Calculated properties

compound  system  theory  mean Born effective charge on Ti atoms [e]  mean Born effective charge on Hf atoms [e]  mean Born effective charge on Zr atoms [e]  mean Born effective charge on O atoms [e]
polar orthorhombic Hf0.5Zr0.5O2 with Ti substituting for 12.5% of the cations  (111) layer biaxially strained by 0%, one Hf14Zr14Ti4O64 quasirandom cell, no configurational averaging  r²SCAN+rVV10  5.28  5.31  5.37  -2.67